Computed values

| Compound | Theory | Remark | Result |
|---|---|---|---|
| Im-3m Ta(110) on P63/mmc PdTe(10-10) | r²SCAN+rVV10 | - | ideal work of separation 3.41 J/m^2; shortest interatomic distance across the interface 2.65 angstrom; work function of the film minus that of the substrate -0.0601 eV |
| RuGa2(001) (Fddd)/BaCl2(001) (Pnma) | r²SCAN+rVV10 | - | ideal work of separation 0.631 J/m^2; shortest interatomic distance across the interface 2.61 angstrom; interface dipole potential 0.926 eV |
| Fm-3m Ag(110) on I41/amd ScVO4(101) | r²SCAN+rVV10 | this method failed a lab check: work of separation | ideal work of separation 0.696 J/m^2 |
| TbAs(100) (Fm-3m)/TaB2(10-11) (P6/mmm) | r²SCAN+rVV10 | - | ideal work of separation 1.41 J/m^2; shortest interatomic distance across the interface 2.19 angstrom; work function of the film minus that of the substrate -0.519 eV |
| MgAs4(100) (P41212)/Cu2SiSe3(010) (Cc) | r²SCAN+rVV10 | - | ideal work of separation 0.634 J/m^2; shortest interatomic distance across the interface 2.32 angstrom; interface dipole potential -0.435 eV |
| Im-3m Na(110) on C2/m NbSb2(001) | r²SCAN+rVV10 | - | ideal work of separation 1.60 J/m^2; shortest interatomic distance across the interface 3.01 angstrom; work function of the film minus that of the substrate -1.79 eV |
| Si2N2O(110) (Cmc21)/GeO2(100) (P42/mnm) | r²SCAN+rVV10 | - | ideal work of separation 1.30 J/m^2; shortest interatomic distance across the interface 1.70 angstrom; interface dipole potential 0.238 eV |
| P63/m LaBr3(10-11) on Pbca PdSe2(001) | r²SCAN+rVV10 | - | ideal work of separation 0.235 J/m^2; shortest interatomic distance across the interface 3.16 angstrom; interface dipole potential 0.249 eV |
| Fm-3m GeTe(110) on P3221 SiO2(01-11) | r²SCAN+rVV10 | - | ideal work of separation 0.151 J/m^2; shortest interatomic distance across the interface 1.85 angstrom; interface dipole potential -0.330 eV |
| TiSi2(010) (Cmcm)/BaMg2Bi2(0001) (P-3m1) | r²SCAN+rVV10 | this method failed a lab check: work of separation | ideal work of separation 1.32 J/m^2 |
| P-62m TaN(10-10) on Ccce AuSn4(001) | r²SCAN+rVV10 | - | ideal work of separation 2.36 J/m^2; shortest interatomic distance across the interface 2.32 angstrom; work function of the film minus that of the substrate 0.416 eV |
| AgAlSe2(101) (I-42d)/InSe(0001) (P63/mmc) | r²SCAN+rVV10 | - | ideal work of separation 0.216 J/m^2; shortest interatomic distance across the interface 2.87 angstrom; interface dipole potential 0.302 eV |